{"formula": "RhNiTa6", "sg": "Pm-3, cubic", "xc": "DFT (r2SCAN)", "mean atomic volume [Å³/atom]": 16.6}
{"formula": "C10H10Cd2N4O10", "sg": "P2_1/c, monoclinic", "xc": "r2SCAN+rVV10", "theoretical smallest direct band-gap energy Eg,dir [eV]": 3.55}